At the r2SCAN+U level, double perovskite CoMnO₆Sm₂ (remark: 4f levels left out) shows an energy above hull (E_hull) of 0.0 meV per atom, a ρ_calc of 7.46 g/cm3 and a net magnetic moment excluding 4f moments of 6 μB per formula unit. According to r2SCAN+rVV10, Br₄STl₆ in P4/mnc, tetragonal (remark: without LO-TO splitting) has a highest Γ-point phonon frequency of 187 cm⁻¹.